Computed values

According to LAK + Landauer transport, the Σ7 (21-30)[0001] symmetric tilt grain boundary in hcp Ru (remark: the same calculation in r2SCAN missed its lab check) has an AR of 0.579 fΩ m², an average electron reflection coefficient of 45.9 % and an area-normalised Landauer conductance, G/A of 0.7924 ×10¹⁵ S/m².
At the transition-state theory on r²SCAN+rVV10 (no better than guessing on published processes) level, the initial uptake of methylsilane with no inhibitor on bare Ge(100), with buckled dimers (p(2×2)) versus amorphous SiO2 with 4.1 OH per nm² (precursor at 10 Pa) (remark: this method missed its lab check on sticking probabilities; first steps on ideal surfaces, not a film's selectivity; one patch of a glass that a learned potential made; the slab has a lower form; this approach missed its lab check on selectivity) shows a log10 of the uptake-rate selectivity for bare Ge over SiO2 at 400 °C of 6.9.
According to RPBE//rev-vdW-DF2, the reaction Mo(EtCp)* + O* → Mo(cyclo[C(CHCH3)CHCHCHCH])* + OH* on Mo(110) (remark: this method puts whole depositions too far uphill) has a ΔrE for separately adsorbed species of 0.71 eV.
According to PBEsol, polar orthorhombic (Pca21) Hf0.5Zr0.5O2 with Gd on 6.25% of the cation sites and compensating vacancies on 1.56% of the O sites (film constrained in plane to the (001) net of the polar phase, biaxially strained by +3%, own lowest-energy orientation, alloy modeled by one Hf15Zr15Gd2O63 SQS) (remark: not checked against measurements) has a total energy difference with respect to the Pca2_1 ferroelectric film of -22.9 meV per formula unit.
According to r²SCAN+rVV10, the etch step (*O)3Si(CH3) + HF(g) + H2O(g) → (*O)2SiF(CH3) + *OH + H2O(g) (HF breaking the Si-O back bond, with H2O as the proton's relay) on single-silanol-terminated (101) surface of α-cristobalite SiO2 with a hydroxyl density of 4.9 nm⁻² (periodic slab with a lateral area of 1.63 nm²) (remark: not checked against measurements) has an E(slab with both reactants co-adsorbed) − E(slab) − ΣE(isolated molecules) of -1.42 eV, a reaction energy ΔEr (free reactants → free products) of 0.53 eV, a ΔE_rxn (separated reactants → separated products, best site found) of -0.48 eV and a reaction energy before product desorption (relative to isolated reactants) of 0.12 eV.
According to ωB97M-V//ωB97X-D3(BJ), the gas-phase dissociation Sn(CH2SiMe3)Cl3⁺ → SnCl3 + CH2SiMe3⁺ (rearranged) (remark: not checked against measurements; the ion is at best metastable) has an energy of dissociation at 0 K of -0.19 eV.
According to LAK on r²SCAN geometries, an O atom (neighbours Ga at 1.83 Å (which has 4 O), Ga at 1.85 Å (4 O), Zn at 1.94 Å (5 O); 2.35 Å from the defect) at interstitial H (charge -1; as H on metal; nearest metals Zn at 1.6 Å, In at 2.1 Å, Ga at 2.4 Å, Ga at 3.1 Å and Ga at 3.2 Å) in amorphous mixed oxide of indium, gallium and zinc in the atomic proportions 1:3:2 (remark: such values missed their lab check; a learned potential made the glass; usually not the lowest form at this charge; includes a lasting rearrangement of the glass) has a ¹⁷O QCC (C_Q) of 4.55 MHz and an electric field gradient asymmetry parameter of 0.85.
According to RPBE//rev-vdW-DF2, the dissociation of adsorbed CH3C(C)CH2 into adsorbed CH3C(C)CH and H on Rh(111) has a forward activation barrier from the adsorbed reactant of 0.61 eV.
According to ωB97M-V//ωB97X-D3(BJ), the gas-phase dissociative ionization e⁻ + MoO(acac)2 → Mo(acac)2 + O⁺ + 2 e⁻ (acac: acetylacetonato) (remark: not checked against measurements) has a thermochemical onset at 0 K of 19.88 eV.
At the LAK + Boltzmann transport with a constant relaxation time level, NiAs-type PtBi [P63/mmc] (r2SCAN structure) (remark: the same calculation in r2SCAN missed its lab check on Hall coefficients for a constant mean free path) shows a weak-field ordinary Hall coefficient at 295 K with the magnetic field along the a axis of -0.898 ×10⁻¹⁰ m³/C, a low-field ordinary RH (295 K, H ∥ c) of -1.14 ×10⁻¹⁰ m³/C and a direction-averaged ordinary low-field Hall coefficient RH at 295 K (negative for electrons) of -0.979 ×10⁻¹⁰ m³/C.
According to r2SCAN, interstitial B at the Σ5 (310)[001] symmetric tilt grain boundary in fluorite CoSi2 (1.12 solutes per nm² of boundary) (remark: a lower structure may exist) has a minimum B–Si separation of 2.04 angstrom, a minimum B–Co separation of 2.12 angstrom, a Bader-analysis charge state of the boron solute (negative = electrons gained) of -1.61 e and a GB expansion along the plane normal, referenced to the clean GB of 0.03 angstrom.
At the PBEsol level, zinc-blende-type GaN alloyed with Zn and Zr at cation fractions of 25% and 25%, respectively (no applied stress, one SQS realization with cell contents Ga24Zn12Zr12N48) (remark: not checked against measurements) shows an a-axis lattice constant of 4.633 angstrom.
According to TASK on r²SCAN geometries, chlorine-doped SnO2 (space group P42/mnm) with 2.08% of the oxygen substituted (1.1×10²¹ dopant atoms/cm³) (periodic neutral dopants on C2v sites, pristine r2SCAN cell, no SOC) (remark: not checked against measurements; another form is close in energy, and other methods may prefer it) has a change in VBM energy due to doping, with the host atom cores as reference of -0.022 eV, a valence-band-edge spectral weight after doping of 95 %, a Cl share of the VB edge of 0.9 %, a change in CBM energy due to doping, with the host atom cores as reference of -0.043 eV, a Bloch character retained by the conduction band edge of 98 % and a Cl-projected weight of the conduction-band edge of 1.1 %.
At the HSE06 level, La on Hf's site next to a vacancy of O in monoclinic HfO2 [P21/c] (charge +2, spin 1/2, on the O site with 3 Hf at a mean 2.08 Å, about C1 symmetry, nucleus: La with 8 O at 2.22 to 3.26 Å, part of the defect, 3.26 Å from the atom with the most spin) (remark: the isotropic part lacks core polarization) shows a ¹³⁹La A-tensor principal component (smallest in magnitude) of -6.49 MHz, an intermediate-magnitude principal value of the ¹³⁹La hyperfine tensor of -8.22 MHz and a largest-magnitude principal value of the ¹³⁹La hyperfine tensor of -9.51 MHz.
According to r²SCAN+rVV10, Cu_2 cluster adsorbed on Ta(110) (lowest total energy among the structures sampled, no cluster-surface reaction) (remark: this method missed its lab check) has an energy released per atom when isolated adatoms aggregate into the cluster (positive if exothermic) of 0.05 eV, a dissociation energy for loss of one atom as an isolated adatom of 0.10 eV, an energy per metal atom referenced to the bulk phase of the metal of -0.01 eV and a cohesive energy per atom of the adsorbed cluster, including its bonding to the surface, vs. free atoms (positive = bound) of 4.14 eV.
According to r²SCAN+rVV10, the reaction OH(surface) + 1/2 Cl2(g) → Cl(surface) + 1/2 O2(g) + 1/2 H2(g) on Cl-substituted, OH-terminated amorphous Al2O3 (rearranged, 3.6 OH nm⁻² replaced) (lateral cell area of 1.11 nm²) (remark: not checked against measurements; a rebuilt layer, which a real surface needn't reach; one patch of a glass that a learned potential made) has an average ΔE of reaction over the coverage range from zero to the present coverage of 1.42 eV.